Simulation summary

CdI2-type HfS2, free-standing 2D crystal, 2 layers thick by DFT-HSE06 -> electron affinity 4.95 eV